Calculated properties

the fcc Au (111)/fluorite-type HgF<sub>2</sub> (111) interface was studied in r²SCAN+rVV10 (remark: this method failed a lab check: work of separation), where its work of separation W<sub>sep</sub> equals 0.957 J/m^2.
Within r²SCAN+rVV10, I4/mcm FeSn2(110) on R-3 MgPdF6(01-12) is found to have a minimum interfacial distance of 1.95 Å and an interface dipole of -4.01 eV.
an AuIr/a-HfSiO<sub>4</sub> gate stack was studied in DFT-r2SCAN (remark: a learned potential made the glass; this method failed a lab check: effective work function on HfO₂), where its EWF equals 5.03 eV.
Within r²SCANh, tetragonal CsGe<sub>8</sub>K<sub>3</sub>Sn (I4mm) is found to have a volume of 33.1 A^3/atom.